DFT results

Compound & Case & Method & Remark & Result \\
\hline
bimolecular gas-phase exchange HfHF3 + BH3 → HfH2F2 + BH2F & - & ωB97X-D3(BJ) & - & Hf-H bond length in the first product (bond formed by the reaction) 1.85 Å; Mayer bond order (MBO) of the newly formed Hf–H bond in the first product 0.97; q_Hf (Hirshfeld, product 1) 0.87 e; length of the newly formed B–F bond in the second product 1.32 Å; MBO(B–F) for the new bond in the second product 1.21; charge on the boron centre in the second product by Hirshfeld partitioning 0.26 e \\
the reactant complex of the gas-phase protolysis In(CH3)(OH)2 + H2O → In(OH)3 + CH4 & singlet & PW6B95-D3(BJ)//ωB97X-D3(BJ) & not checked against measurements & enthalpy change from the free reactants at 298 K -57.5 kJ mol⁻¹ \\
reaction Ir(acac)(CO)2* + O* → Ir(CO)2* + CH3C(O)2CHC(CH3)O* on Ir(111) precovered with 5.0 O per nm² & 1.61 nm² cell, acac: acetylacetonate & rev-vdW-DF2 & this method missed its lab check on clean surfaces' barriers; the barrier may be too high, as the path starts above the reactants' lowest state; only an estimate, as no saddle converged & ΔE‡ from the separately adsorbed reactants 1.91 eV \\
product complex of the gas-phase ligand exchange Cu(iPr-amd) + SiCl4 → CuCl + SiCl3N(C(CH3)(NCH(CH3)2))(CH(CH3)2) & singlet; iPr-amd: N,N'-diisopropylacetamidinate & ωB97X-D3(BJ) & - & Si-N bond distance (bond that forms during the reaction) 1.71 Å; MBO of the Si–N bond that forms in the reaction 1.16 \\